Simulation summary

When a two-dimensional crystal of FeCl2 (at the lattice parameters of MgCl2) is calculated with AM05, the magnetization M is 1.33 Bohr magnetons per atom.
When LiCr3Al8O17 [Cm] is calculated with PBE+U, the magnetization M is 0.10 Bohr magnetons per atom.